1. F20H7LiN4Sc8 [P1, #1]: DFT-HSE06 calculated VBM–CBM gap 4.67 eV
2. CoGeO4 [Cmmm, #65]: DFT-r2SCAN magnetization M 0.17 μ_B/atom
3. Mg16Cd7Sb2Te23 [P1]: HSEsol formation energy per atom -0.79 eV/atom
4. AlCaNdO4 [Cmmm, #65], start: r²SCAN: G0W0 from r²SCAN (remark: 4f levels left out) minimum direct gap from r²SCAN-based G₀W₀ 5.74 eV, difference between the direct and fundamental band gaps (G0W0 from r2SCAN) 0.00 eV
5. Tl3VO4 [P63], (11-20) surface: r²SCAN+rVV10 surface formation energy 0.29 J/m²
6. As3B5S3 [Pna21, #33], (010) slab: r²SCAN+rVV10 ionisation energy 5.52 eV
7. As2Ba3Ga4O14 [P321, #150]: DFT-r2SCAN magnetization M 0.00 μ_B/atom
8. P4Pa3 [I-43d, #220]: DFT-r2SCAN magnetization M 0.00 μ_B/atom